| compound | case | method | result |
|---|---|---|---|
| transition state for the gas-phase protolysis reaction SnClI3 + HI → SnI4 + HCl | singlet path | ωB97X-D3(BJ) | length of the Sn-Cl bond being cleaved 2.53 angstrom; Sn–Cl Mayer BO (bond being broken) 0.63; length of the H-I bond being cleaved 1.89 angstrom; H–I Mayer BO (bond being broken) 0.47; length of the forming Sn–I bond 2.96 angstrom; Mayer bond order of the forming Sn-I bond 0.61 |
| gas-phase ligand transfer Sn(N(CH3)2)4 + SiH2Cl2 -> Sn(N(CH3)2)3Cl + SiH2ClN(CH3)2 | - | ωB97X-D3(BJ) | new Sn–Cl bond length in the first product 2.35 angstrom; MBO(Sn–Cl) for the new bond in the first product 0.95; first product's Hirshfeld charge on tin 0.64 e; Si-N bond length in the second product (bond formed by the reaction) 1.70 angstrom; Mayer bond order between the newly bonded Si and N atoms in the second product 1.21; Hirshfeld (stockholder) charge on the second product's Si atom 0.36 e |